DFT results

| Formula | Space group | Theory | n(E ⊥ c) at 589 nm | Refractive index n in the crystallographic c direction at λ = 589 nm |
|---|---|---|---|---|
| Cs2BaP2O6 | R-3m | r2SCAN shifted to the HSE06 gap | 1.71 | 1.70 |